Computed values

According to r2SCAN, Ta-site Li in amorphous Ta4N (mean over sites) (remark: not checked against measurements; a learned potential made the glass; only 1 site gave a value; sites were chosen for an easy hop of the host's atom) has a vacancy-assisted diffusion activation energy measured from the Ta self-diffusion value (difference of migration barriers, less the binding to the vacancy) of -1.15 eV. According to RPBE on r2SCAN geometries, Ta-site P in amorphous TaB2 (mean over sites) (remark: not checked against measurements; a learned potential made the glass; some hops differ from the host atom's; only 2 sites gave a value; sites were chosen for an easy hop of the host's atom) has a vacancy-assisted diffusion activation energy measured from the Ta self-diffusion value (difference of migration barriers, less the binding to the vacancy) of -1.87 eV. At the r2SCAN level, Bi on Ta's site in amorphous Ta50Si20N30 (mean over sites) (remark: not checked against measurements; a learned potential made the glass; some hops end in hardly any well; some hops differ from the host atom's; only 2 sites gave a value; sites were chosen for an easy hop of the host's atom) shows a vacancy-assisted diffusion activation energy measured from the Ta self-diffusion value (difference of migration barriers, less the binding to the vacancy) of -2.40 eV. At the RPBE on r2SCAN geometries level, Ta-site Li in amorphous Cu50Ta50 (mean over sites) (remark: the same calculation in r2SCAN missed its lab check; a learned potential made the glass; some hops end in hardly any well; only 1 site gave a value; sites were chosen for an easy hop of the host's atom) shows a vacancy-assisted diffusion activation energy measured from the Ta self-diffusion value (difference of migration barriers, less the binding to the vacancy) of -0.92 eV.